Computed values

Q: What does DFT-r2SCAN give for Y<sub>2</sub>SnSi<sub>2</sub> [P4/mbm]?
A: The electrons per atom (filled shells, Y 4d) is 2.2, the band centre from the Fermi level (filled shells, Y 4d) is -2.78 eV, the electrons per atom (filled shells, Sn 5s) is 1.5, the band centre from the Fermi level (filled shells, Sn 5s) is -7.25 eV, the electrons per atom (filled shells, Sn 5p) is 2.6 and the band centre from the Fermi level (filled shells, Sn 5p) is -3.52 eV.

Task: estimate the r2SCAN+rVV10 result for C<sub>4</sub>H<sub>3</sub>Br<sub>3</sub>N<sub>2</sub> [P-1].
Answer: electrons per atom (filled shells, C 2p) 2.5, band centre from the valence band top (filled shells, C 2p) -5.82 eV, electrons per atom (filled shells, H 1s) 0.6, band centre from the valence band top (filled shells, H 1s) -5.91 eV, electrons per atom (filled shells, N 2p) 3.3 and band centre from the valence band top (filled shells, N 2p) -5.13 eV